First-principles data

[r2SCAN+rVV10] BaCsPS₄ (space group Pnma), temperature: 300 K: frequency below which heat is carried (50%) = 27 cm-1, frequency below which heat is carried (90%) = 88 cm-1
[r²SCAN] CrAl₂GaS₆ (space group C2/c), temperature: 300 K: frequency below which heat is carried (50%) = 53 cm-1, frequency below which heat is carried (90%) = 124 cm-1
[r²SCAN] Ga₃Ru (space group P4₂/mnm), temperature: 600 K: frequency below which heat is carried (50%) = 50 cm-1, frequency below which heat is carried (90%) = 178 cm-1
[r²SCAN] Gd₂BaO₄ (space group Fd3̄m), temperature: 300 K: frequency below which heat is carried (50%) = 40 cm-1, frequency below which heat is carried (90%) = 109 cm-1
[r²SCAN] ScYO₃ (space group P6₃cm), temperature: 300 K: frequency below which heat is carried (50%) = 68 cm-1, frequency below which heat is carried (90%) = 188 cm-1
[r²SCAN] MnRhTiSe4 (space group Cm), at 300 K: frequency below which heat is carried (50%) = 48 cm-1, frequency below which heat is carried (90%) = 113 cm-1
[r2SCAN+rVV10] AuS (space group C2/m), temperature: 300 K: frequency below which heat is carried (50%) = 90 cm-1, frequency below which heat is carried (90%) = 136 cm-1
[r2SCAN+U] MnGdGe₂O₇ (space group Cmme), temperature: 300 K: frequency below which heat is carried (50%) = 65 cm-1, frequency below which heat is carried (90%) = 211 cm-1